Formula  Space group  System  Method  Surface energy [J/m²]
Sc₃Zn₂Al (1 1 0)  Cmmm, orthorhombic  -  r2SCAN+rVV10  1.74
Ag₂Ga₂Te₃S (1 1 1̄)  C2, monoclinic  -  r2SCAN+rVV10  0.43
WMo₃ (2 1 1)  Fm3̄m, cubic  -  r2SCAN meta-GGA  3.27
RbPrO₂ (101̄4)  R3̄m, rhombohedral  -  r2SCAN meta-GGA  0.54
Cd₂Ge₂As₃P (1 0 0)  C2, monoclinic  -  r2SCAN meta-GGA  0.69
LiMg₃Pb₂ (1 1 0)  Pn3̄m, cubic  -  r2SCAN meta-GGA  0.60
HgTi(AsO₄)₂ (0 1 0)  C2/m, monoclinic  -  r2SCAN meta-GGA  0.59
PrNi₂Sn₂ (1 1 6)  I4/mmm, tetragonal  spin-restricted  r2SCAN meta-GGA  1.03